* Cd1 In1 P1 Se1 (R3m, no. 160): LDA cell volume per atom 26.2 Å3/atom
* cesium silver gold selenide CsAgAu$_2$Se$_2$ (C2/m, no. 12): r2SCAN static dielectric constant ε$_0$ 7.5
* cubic titanium trialuminide: HISS+SOC DOS within ~0.2 eV of E$_F$ 0.455 states/eV per atom, mean carrier speed at the Fermi energy 6.024 10⁵ m/s
* Cd4 S3 Se2 Zn1 (R3m, no. 160): r²SCAN+SOC orientationally averaged effective hole mass (harmonic average) 0.377 m_e